| compound | case | functional | remark | result |
|---|---|---|---|---|
| Si3N4 (amorphous, 4.3 F and 4.3 NH per nm² of surface) | reaction N-H* + Ru(dmbd)(CO)3 → N-Ru(CO)3(dmbd·H)* (Ru(dmbd)(CO)3 = tricarbonyl(2,3-dimethylbutadiene)ruthenium), cell footprint 1.16 nm², gas pressure set to 10 Pa | transition-state theory on HSE06-D3(BJ)//r2SCAN+rVV10 | r2SCAN+rVV10 missed its lab check on sticking probabilities; its edge-sharing tetrahedra may be unusually reactive; one patch of a glass that a learned potential made; the product can fall back, so it assumes a further step that takes 1 s; the slab has a lower form; with estimated vibrations | log10 of the net rate per site in s⁻¹, ignoring competing reactions (150 °C) -16.6; log10 of the net rate per site in s⁻¹, ignoring competing reactions (250 °C) -14.0; log10 of the net rate per site in s⁻¹, ignoring competing reactions (350 °C) -13.8; log10 of the net rate per site in s⁻¹, ignoring competing reactions (450 °C) -13.9 |
| clean tungsten (110) surface | reaction MoCl5 → MoCl4* + Cl* at a full inhibitor layer of FC6H4NH2 (bound by FC6H4NH2 → C6H5NF* + ½ H2; 2.7 per nm²), less one molecule per cell,, cell footprint 1.48 nm², gas pressure set to 10 Pa | transition-state theory on optB88-vdW//r2SCAN+rVV10 | not checked against measurements; the inhibitors move aside, over an unknown barrier; with estimated vibrations | log10 of the net rate per site in s⁻¹, ignoring competing reactions (250 °C) 4.1; log10 of the net rate per site in s⁻¹, ignoring competing reactions (400 °C) 4.1; log10 of the net rate per site in s⁻¹, ignoring competing reactions (550 °C) 4.0 |
| amorphous SiO2 with 4.1 OH per nm² | bis(N,N'-diisopropylacetamidinato)manganese adsorbed, 1.45 nm² cell | transition-state theory on HSE06-D3(BJ)//r2SCAN+rVV10 | not checked against measurements; one patch of a glass that a learned potential made; the slab has a lower form | Arrhenius activation energy of molecular desorption (250 °C) 1.90 eV; log10 of the rate constant of molecular desorption in s⁻¹ (150 °C) -1.0; log10 of the rate constant of molecular desorption in s⁻¹ (250 °C) 3.4; log10 of the rate constant of molecular desorption in s⁻¹ (350 °C) 6.3; log10 of the rate constant of molecular desorption in s⁻¹ (450 °C) 8.4 |
| Si(110), with one H on each top Si atom | reaction Ru(dmbd)(CO)3 → Ru(dmbd)(CO)2* + CO (Ru(dmbd)(CO)3 = tricarbonyl(2,3-dimethylbutadiene)ruthenium), 1.25 nm² cell, gas at 10 Pa | transition-state theory on HSE06-D3(BJ)//r2SCAN+rVV10 | not checked against measurements | log10 of the rate constant of desorption of the gaseous product in s⁻¹ (250 °C) 12.8 |
| bare Ru(0001) | reaction HfCp(NMe2)3 → Hf(C5H5)(NMe2)2* + NMe2* (HfCp(NMe2)3 = (cyclopentadienyl)tris(dimethylamido)hafnium) at a full inhibitor layer of butyl(dimethylamino)dimethylsilane (bound by SiMe2(nBu)(NMe2) → SiC8H20N* + ½ H2; 1.9 per nm²), 1.57 nm² cell | r2SCAN+rVV10 | the inhibitors move aside, over an unknown barrier | reacting Hf-N distance at the transition state 3.38 Å; reacting N-Ru distance at the transition state 2.18 Å |
| clean molybdenum (110) surface | reaction [O]* + Ru(tmm)(CO)3 → [O]Ru(tmm)(CO)2* + CO (Ru(tmm)(CO)3 = tricarbonyl(trimethylenemethane)ruthenium) at a full inhibitor layer of acetic acid (bound by AcOH → C2H3O* + O* + ½ H2; 3.9 per nm²), less one molecule per cell,, cell footprint 1.54 nm², gas pressure set to 10 Pa | transition-state theory on rev-vdW-DF2//r2SCAN+rVV10 | not checked against measurements; from a constrained structure, not a true saddle; the top may be a constrained point on the way into the layer; with estimated vibrations | log10 of the rate constant of the reaction from the adsorbed state in s⁻¹ (250 °C) 9.7; log10 of the reverse rate constant in s⁻¹ (250 °C) 6.0; log10 of the forward rate per site in s⁻¹, ignoring the reverse reaction (250 °C) -0.4 |
| clean TiN(100) | MoO2Cl2 adsorbed on a full inhibitor layer of 1,2-ethanedithiol (bound by ethanedithiol → C2H5S2* + ½ H2; 3.4 per nm²), slab cell with a surface area of 1.78 nm² | rev-vdW-DF2//r2SCAN+rVV10 | not checked against measurements; the inhibitors move aside, over an unknown barrier; the reference layer relaxed to a lower form | molecular adsorption energy (negative if bound) -1.70 eV |
| clean copper (111) surface | reaction [C2H3O2]* + HfCp2Me2 → Me* + [C2H3O2]Hf(C5H5)2Me* (HfCp2Me2 = bis(cyclopentadienyl)dimethylhafnium) at a full inhibitor layer of acetic acid (bound by AcOH → C2H3O2* + ½ H2; 6.7 per nm²), cell footprint 1.48 nm², gas pressure set to 10 Pa | transition-state theory on r2SCAN+rVV10 | not checked against measurements; a product has no bond to the surface, and might desorb; with estimated vibrations | log10 of the net rate per site in s⁻¹, ignoring competing reactions (150 °C) -19.1; log10 of the net rate per site in s⁻¹, ignoring competing reactions (250 °C) -15.9; log10 of the net rate per site in s⁻¹, ignoring competing reactions (350 °C) -13.6 |
| a-InGaZnO4 with a surface OH coverage of 6.9 per nm² | reaction HfCl4 → HfCl3* + Cl* at a full inhibitor layer of butanethiol (bound by BuSH + OH* → C4H9S* + H2O; 5.2 per nm²), slab cell with a surface area of 1.16 nm² | r2SCAN+rVV10 | not checked against measurements; a surface atom is drawn up, over an unknown barrier; one patch of a glass that a learned potential made; the slab has a lower form; the top may be a constrained point on the way into the layer | transition-state energy (relative to the separated reactants) 0.41 eV; shift of the transition-state energy by the inhibitor (inhibited less uninhibited surface, each at its best site) 2.25 eV |
| fluorine-functionalized amorphous HfO2 at a coverage of 6.7 F/nm² | reaction MoCl5 → MoCl4* + Cl*, slab cell with a surface area of 1.19 nm² | optB88-vdW//r2SCAN+rVV10 | r2SCAN+rVV10 missed its lab check on barriers; a lower path may exist; one patch of a glass that a learned potential made; the slab has a lower form | activation barrier (from the adsorbed state) 0.12 eV; transition-state energy (relative to the separated reactants) -1.49 eV |
| amorphous WO3 with 4.1 OH·nm⁻² representing the native oxide on tungsten, following the surface reaction O-H* + MoOCl4 → O-MoOCl3* + HCl | H2 adsorbed, slab cell with a surface area of 1.46 nm² | r2SCAN+rVV10 | not checked against measurements; one patch of a glass that a learned potential made; the precursor's own reaction is doubtful; the reference surface relaxed to a lower form | molecular adsorption energy (negative if bound) -0.11 eV |
| H-terminated Si0.5Ge0.5(100)-(2×1) (one H per dimer atom) | bis(cyclopentadienyl)ruthenium adsorbed, slab cell with a surface area of 1.22 nm² | optB88-vdW//r2SCAN+rVV10 | not checked against measurements; one random arrangement of the alloy | molecular adsorption energy (negative if bound) -0.69 eV |
| OH-terminated hexagonal La2O3(0001) at a coverage of 10.0 OH nm⁻² | reaction O-H* + MoCl5 → O-MoCl4* + HCl at a full inhibitor layer of butanethiol (bound by BuSH + OH* → C4H9S* + H2O; 5.8 per nm²), slab cell with a surface area of 1.20 nm² | HSE06-D3(BJ)//r2SCAN+rVV10 | not checked against measurements; from a constrained structure, not a true saddle; its electronic state is in doubt; the slab has a lower form; the surface has many forms, and lower ones may exist | activation barrier (from the adsorbed state) 4.09 eV |
| bare β-Mo2N(001) | reaction HfCl4 → HfCl3* + Cl*, cell footprint 1.44 nm², gas pressure set to 10 Pa | transition-state theory on optB88-vdW//r2SCAN+rVV10 | r2SCAN+rVV10 missed its lab check on sticking probabilities; its electronic state is in doubt; r2SCAN+rVV10's magnetism here may be an artefact; the product can fall back, so it assumes a further step that takes 1 s; the product is barely a minimum; the slab has a lower form | log10 of the net rate per site in s⁻¹, ignoring competing reactions (150 °C) -9.3; log10 of the net rate per site in s⁻¹, ignoring competing reactions (250 °C) -7.4; log10 of the net rate per site in s⁻¹, ignoring competing reactions (350 °C) -6.0; log10 of the net rate per site in s⁻¹, ignoring competing reactions (450 °C) -5.0 |
| disordered RuO2 layer on Ru(0001), with 3.8 OH per nm² (a model of ruthenium's native oxide) | reaction C3H9OSi* + H* → C3H10OSi at a full inhibitor layer of (dimethylamino)trimethylsilane (bound by SiMe3(NMe2) + H* → SiC3H9* + C2H7N; 2.5 per nm²), 1.57 nm² cell | r2SCAN+rVV10 | its electronic state is in doubt; one patch of a glass that a learned potential made | Bader charge of the reacting H atom at the transition state 0.65 e |
| amorphous MoO3 with 4.1 OH per nm² (a model of molybdenum's native oxide) | reaction [C4H9O3P]H* + MoCl5 → [C4H9O3P]MoCl4* + HCl at a full inhibitor layer of butylphosphonic acid (bound by BuPO3H2 + OH* → PC4H10O3* + H2O; 3.4 per nm²), 1.46 nm² cell, gas at 10 Pa | transition-state theory on HSE06-D3(BJ)//r2SCAN+rVV10 | not checked against measurements; a chelated product may be lower; from a constrained structure, not a true saddle; one patch of a glass that a learned potential made; the products lie above the transition state; the separated products may be too high; with estimated vibrations | log10 of the net rate per site in s⁻¹, ignoring competing reactions (250 °C) 2.1; log10 of the net rate per site in s⁻¹, ignoring competing reactions (400 °C) 2.0; log10 of the net rate per site in s⁻¹, ignoring competing reactions (550 °C) 1.8 |
| wurtzite CoO(0001) with 5.7 bridging OH per nm² (a model of cobalt's native oxide) versus amorphous SiO2 with 4.1 OH per nm² | initial uptake of bis(cyclopentadienyl)dimethylhafnium with no inhibitor, P_prec = 10 Pa | transition-state theory on r2SCAN+rVV10 (no better than guessing on published processes) | this method missed its lab check on sticking probabilities; first steps on ideal surfaces, not a film's selectivity; one patch of a glass that a learned potential made; the slab has a lower form; this approach missed its lab check on selectivity; uptake on oxidised Co is rough | log10 of the uptake rate on oxidised Co over that on SiO2 (150 °C) -3.0; log10 of the uptake rate on oxidised Co over that on SiO2 (250 °C) -3.6; log10 of the uptake rate on oxidised Co over that on SiO2 (350 °C) -3.7 |
| a-Al2O3 with a surface OH coverage of 7.2 per nm² | reaction O-H* + MoCl5 → O-MoCl4* + HCl at a full inhibitor layer of phenylphosphonic acid (bound by PhPO3H2 + OH* → PC6H6O3* + H2O; 3.6 per nm²), cell footprint 1.11 nm², gas pressure set to 10 Pa | transition-state theory on rev-vdW-DF2//r2SCAN+rVV10 | not checked against measurements; a higher saddle may lie on the way; one patch of a glass that a learned potential made; the slab has a lower form; with estimated vibrations | log10 of the rate constant of the reaction from the adsorbed state in s⁻¹ (400 °C) -18.2 |
| bare W-terminated (0001) WC | reaction RuCp2 → C10H9Ru* + H* (by C-H scission; RuCp2 = bis(cyclopentadienyl)ruthenium), cell footprint 0.88 nm², gas pressure set to 10 Pa | transition-state theory on r2SCAN+rVV10 | this method missed its lab check on sticking probabilities; a lower, reacted state exists; the adsorbed molecule has a nearly broken bond; the saddle may be that of another motion | Arrhenius activation energy of the reaction from the adsorbed state (250 °C) 0.44 eV; log10 of the prefactor of the reaction from the adsorbed state in s⁻¹ (250 °C) 13.0; log10 of the rate constant of the reaction from the adsorbed state in s⁻¹ (250 °C) 8.7 |
| Ge(100)-(2×1) with two H per dimer, one on each dimer atom | reaction HfCl4 → HfCl3* + Cl*, cell footprint 1.28 nm², gas pressure set to 10 Pa | transition-state theory on r2SCAN+rVV10 | this method missed its lab check on sticking probabilities; the product can fall back, so it assumes a further step that takes 1 s; with estimated vibrations | log10 of the net rate per site in s⁻¹, ignoring competing reactions (150 °C) -22.0; log10 of the net rate per site in s⁻¹, ignoring competing reactions (250 °C) -20.4; log10 of the net rate per site in s⁻¹, ignoring competing reactions (350 °C) -19.2; log10 of the net rate per site in s⁻¹, ignoring competing reactions (450 °C) -18.4 |